Computed values

HSE06 hybrid DFT run on MgTiBr6 (R-3) finished: E_form = -1.39 eV/atom
LAK run on Pb4Hg2SeTe5 (Cm) (remark: doubtful: it includes the strain energy of another functional's geometry) finished: E_form = -0.27 eV/atom
r2SCAN meta-GGA run on Cu2ScInO4 (R-3m) finished: E_form = -1.96 eV/atom
LAK run on PbPtMgLi (No. 216) finished: E_form = -0.45 eV/atom
DFT-LDA run on Zn2MgSe2Te (No. 156) (remark: doubtful: it includes the strain energy of another functional's geometry) finished: E_form = -0.69 eV/atom
MACE-MPA-0 (machine-learned potential) run on CaTl2Bi2 (P63/mmc) finished: E_form = -0.20 eV/atom
r2SCAN+rVV10 run on In2PdNi2 (No. 156) finished: E_form = -0.20 eV/atom
DFT (PBEsol) run on Pb3Ir4FeLa2 (No. 115) finished: E_form = -0.07 eV/atom
DFT (PBEsol) run on EuPtAl2 (Cmcm) finished: E_form = -0.88 eV/atom
r2SCAN meta-GGA run on La2CoSn (Pnma) (remark: doubtful: it includes the strain energy of another functional's geometry) finished: E_form = -0.51 eV/atom
HSE06+D3(BJ) run on Sn3SeS3Te2 (No. 156) (remark: doubtful: it includes the strain energy of another functional's geometry) finished: E_form = -0.34 eV/atom
r2SCAN meta-GGA run on In2Te (Cm) (remark: doubtful: it includes the strain energy of another functional's geometry) finished: E_form = -0.20 eV/atom; vs experiment: In2Te (phase not stated): formation enthalpy = -19 kcal/mol (298 K)
PET-OMat-S (machine-learned potential) run on CoPd2ZrSi4 (No. 6) (remark: doubtful: it relaxed to a cell whose proportions differ from the given one's by over 8%) finished: E_form = -0.51 eV/atom
DFT (PBEsol) run on Ru3UB2 (No. 191) finished: E_form = -0.43 eV/atom
N12 run on Cu9Pd2Pt (No. 139), ordering with I4/mmm symmetry, 67% of pairs unlike (remark: doubtful: it includes the strain energy of another functional's geometry) finished: E_form = -0.14 eV/atom
vdW-DF-cx run on InCdLiTe2Se (No. 1), ordering with P1 symmetry, 50% of pairs unlike (remark: doubtful: it includes the strain energy of another functional's geometry) finished: E_form = -0.56 eV/atom